* Ta2AlO6 in P42/mnm, no. 136, sodium at an interstitial site (Na(i)): r2SCAN (remark: with one Al atom pushed out of its site) insertion voltage for a single Na atom -1.75 V, V(host + one Na atom) − V(host) 18.5 Å^3
* CsC2N5 in C2/c, no. 15, sodium at an interstitial site (Na(i)): r2SCAN insertion voltage for a single Na atom -0.24 V, V(host + one Na atom) − V(host) 11.6 Å^3, change in total magnetization of the cell upon insertion of one Na atom 1 Bohr magnetons